Tl4H3F, atomically thin sheet; PET-MAD-S 1.6 (machine-learned potential); formation energy -0.16 eV/atom
ZrSn3O8 (Fmm2, orthorhombic); DFT (PBE); formation energy -1.75 eV/atom
CoPd3 (Pm-3m, cubic); PET-OMat-S (machine-learned potential); formation energy 0.04 eV/atom
Ti2Mo5 (C2/m, monoclinic); DFT (PBEsol); formation energy -0.12 eV/atom
RuFe2Ni (P4/mmm); DFT (PBE); formation energy 0.14 eV/atom
1T-PtSe2 (P-3m1, trigonal), atomically thin sheet, 1L; PBE+D3(BJ); formation energy -0.22 eV/atom
Al5GaAs4Sb2 (P1, triclinic); AM05; formation energy -0.29 eV/atom
PbSnI6 (R3, rhombohedral); r2SCAN+D3(BJ); formation energy -0.77 eV/atom
VMoWNbO8 (Pmmm, orthorhombic); DFT (r2SCAN) (remark: doubtful); formation energy -2.34 eV/atom
Li2AgCu2Cl5 (C2/m, monoclinic); DFT (PBEsol); formation energy -0.96 eV/atom
Pb2SnSeTe2 (P-3m1, trigonal); r2SCAN+rVV10; formation energy -0.48 eV/atom
Y2Ga3Al3N8 (Pm, monoclinic); PET-OMat-S (machine-learned potential); formation energy -0.99 eV/atom
NaLiCr2F8 (Immm, orthorhombic); DFT (r2SCAN) (remark: doubtful: it includes the strain energy of another functional's geometry); formation energy -3.09 eV/atom
In4GaSb2As3 (Cm, monoclinic); DFT-LDA; formation energy -0.17 eV/atom
ordered Zr0.25Ti0.75O2 (I-42m, tetragonal); SevenNet-0 (machine-learned potential); formation energy -3.07 eV/atom
Pd2As (P-62m, hexagonal); DFT (r2SCAN); formation energy -0.37 eV/atom
BiSbSe2Te, sheet; optB86b-vdW (remark: doubtful: it includes the strain energy of another functional's geometry); formation energy -0.18 eV/atom
ordered InSb0.75As0.25 (P-43m, cubic); MACE-MPA-0 (machine-learned potential); formation energy -0.14 eV/atom
SbPO4 (P2_1/m, monoclinic), atomically thin sheet, 1L; MACE-MPA-0 (machine-learned potential) (remark: doubtful: it includes the strain energy of another functional's geometry); formation energy -2.03 eV/atom
Na2Te (Pnma); DFT (PBE); formation energy -0.91 eV/atom [experiment: Na2Te (Fm-3m): formation enthalpy -349.4 kJ/mol (298 K)]
ordered Hf0.5Zr0.5O2 (P2_1, monoclinic); MACE-MPA-0 (machine-learned potential); formation energy -3.63 eV/atom
Mg6SeS2Te3 (P-62m, hexagonal); DFT (PBE); formation energy -1.01 eV/atom
Cd6S5Se (Cm, monoclinic); DFT (PBEsol); formation energy -0.61 eV/atom
ScTaO4 (Cmc2_1, orthorhombic); DFT (PBE) (remark: doubtful: it includes the strain energy of another functional's geometry); formation energy -3.12 eV/atom
In2GaAl2N5 (Imm2, orthorhombic); DFT-LDA (remark: doubtful: it includes the strain energy of another functional's geometry); formation energy -1.03 eV/atom
Cd6ZnHgSe8 (P1); PW91 (remark: doubtful: it includes the strain energy of another functional's geometry); formation energy -0.59 eV/atom
Li4Sr3PbN4 (I-42m, tetragonal); PET-OMat-S (machine-learned potential); formation energy -0.39 eV/atom
LiSbTe2 (P-421m); rev-vdW-DF2 (remark: doubtful: it includes the strain energy of another functional's geometry); formation energy -0.40 eV/atom
PtCu5 (Cmmm, orthorhombic); DFT (PBEsol); formation energy -0.09 eV/atom
K2Ba3Sr3 (R3m); DFT (PBE); formation energy 0.10 eV/atom
ZrSeTe (P3m1, trigonal), atomically thin sheet, 1L; PBE+D3(BJ); formation energy -0.99 eV/atom
Zr4S5O3 (Pm); DFT (PBEsol); formation energy -2.16 eV/atom